We ran r2SCAN on Ra2AgO3 [Immm] and found that its states at the Fermi level is 0.10 per eV per atom.